Simulation summary

At the HSE06 hybrid DFT level, V_Si near the interface of Hf0.5Zr0.5O2-capped SiO2 on Si(001) (7.2 Å into the Si from interface 1, the upper (001) face of Si against SiO2, at a site bonded to 4 Si) (remark: one site in one model; a nearby site is lower; a lower state of another sort isn't counted; the defect moves or rebonds away from this site; this method missed its lab check; includes rebonding) shows an optical (vertical) transition level ε_opt(0→-1) above the valence band edge of Si of 0.98 eV, an energy gained by relaxing the defect in charge state -1 from the geometry of charge state 0 of 0.46 eV, an optical (vertical) transition level ε_opt(-1→0) above the valence band edge of Si of 0.34 eV, an energy gained by relaxing the defect in charge state 0 from the geometry of charge state -1 of 0.18 eV and a mass-weighted atomic displacement on charge capture or emission, ΔQ (0/-1) of 10.0 amu^½ Å.
According to HSE06 hybrid DFT, interstitial Si near the interface of SiO2 on Si(001) (model 3) (2.3 Å into the amorphous SiO2 from interface 1, bonded to 2 O + 2 Si at charge +2, bonded to 3 Si at charge -2) (remark: one site in one model; one charge is only metastable; includes a wider rearrangement of the stack; the defect moves or rebonds away from this site; not converged with the cell's size; its depth differs with its charge; this method missed its lab check; includes rebonding) has an optical (vertical) transition level ε_opt(-1→0) above the valence band edge of Si of 0.85 eV, an energy gained by relaxing the defect in charge state 0 from the geometry of charge state -1 of 1.87 eV and a mass-weighted atomic displacement on charge capture or emission, ΔQ (0/-1) of 24.9 amu^½ Å.